First-principles data

[r²SCAN] SnSSe in Cc: electron effective mass = 0.32 m_0
[GGA-PBE] In2GaAl2P5 in Cm: electron effective mass = 0.13 m_0
[GGA-PBEsol] AlInMgO₄ in R3m: electron effective mass = 0.29 m_0
[r²SCAN] AlGaP₂ in Pmc2₁: electron effective mass = 0.31 m_0
[GGA-PBE] CuY₂NaS₄ in Cmcm: electron effective mass = 0.79 m_0
[GLLB-SC] Ta3NbN4O4 in Cm, -2% biaxial strain in the (100) plane (remark: doubtful): electron effective mass = 0.82 m_0
[GGA-PBEsol] CsRbAl2BrCl5 in Imm2 (remark: doubtful): electron effective mass = 0.37 m_0
[GGA-PBEsol] GaNbO4 in P21/c (remark: doubtful): electron effective mass = 1.22 m_0
[GGA-PBE] GeSi₂O₆ in C222: electron effective mass = 0.54 m_0
[rev-vdW-DF2] ScGe₂SbTe₅ in P3m1: electron effective mass = 0.25 m_0
[DFT-LDA] Nb₂TaK₃O₉ in P4mm: electron effective mass = 0.40 m_0
[r²SCAN] In₅P₄As in R3m: electron effective mass = 0.06 m_0
[GGA-PBEsol] BaSrHfZrO6 in R-3m, +1% uniaxial strain along [1-100]: electron effective mass = 0.48 m_0
[r²SCAN] SrC₂N₂Se₂ in C2/c (remark: doubtful): electron effective mass = 1.40 m_0
[r²SCAN] TiO₂ in P6₂22: electron effective mass = 1.21 m_0; vs observed: TiO2 (anatase, I41/amd): electron mass = 1 m_e (single crystal)
[GGA-PBE] SnMg₄SiO₈ in F-43m, (001) biaxial strain, ε_∥ = +3%, ε_⊥ = 0: electron effective mass = 0.31 m_0
[GFN1-xTB (tight binding)] SiC₃ in Imm2: electron effective mass = 0.74 m_0
[LAK] Al₂SbAs in P-4m2: electron effective mass = 0.19 m_0
[PW91] Zn₃Mg₂O₅ in Imm2: electron effective mass = 0.25 m_0
[GGA-PBEsol] MgZn5O6 in P3m1, -2% biaxial strain in the (0001) plane: electron effective mass = 0.18 m_0
[r²SCAN] MoO₃ in Pna2₁: electron effective mass = 0.49 m_0
[GGA-PBE] AlRbO₂ in Pna2₁, (001) biaxial strain, ε_∥ = -3%, ε_⊥ = 0: electron effective mass = 0.39 m_0
[GLLB-SC] Si₂CGe in I-42d, -1% (001) biaxial strain: electron effective mass = 0.25 m_0
[rev-vdW-DF2] In5Al2N7 in C2, +1.6% biaxial strain in the (001) plane, other dimensions held: electron effective mass = 0.07 m_0
[TPSS] Hf2ZrSnO8 in Amm2: electron effective mass = 0.60 m_0
[GGA-PBEsol] Na₃SbO₄ in P-43n: electron effective mass = 0.40 m_0
[GGA-PBEsol] GeSi₃O₈ in C2/m, (100) biaxial strain, ε_∥ = +2%, ε_⊥ = 0: electron effective mass = 0.39 m_0
[vdW-DF-cx] β-Si₃N₄ in P6₃/m, -3% axial strain in the [1-100] direction: electron effective mass = 0.49 m_0; vs observed: Si3N4 (amorphous): electron mass = 0.5 m_e (film, approximate value)
[GGA-PBE] Ca₄KAsO₃ in P-6m2, (10-10) biaxial strain, ε_∥ = -3%, ε_⊥ = 0: electron effective mass = 0.41 m_0
[non-SCC DFTB+LJ (tight binding)] h-BN, +1.2% (0001) biaxial strain: electron effective mass = 0.60 m_0
[PW91] Al₆Mg₄O₁₂S in I-43m: electron effective mass = 0.39 m_0
[GGA-PBE] MgGeO₃ in C2/m: electron effective mass = 0.34 m_0